Within PBEsol on HSE06 geometries, Tl on Si's site in diamond cubic Si [Fd-3m] (charge 0, spin 1/2, about C3v symmetry, nucleus: Si with 4 Si at 2.35 to 2.36 Å, 6.14 Å from the atom with the most spin, mean of 3 alike) (remark: probably depends on the cell's size) is found to have a Voronoi spin population of the atom of 0.019 electrons.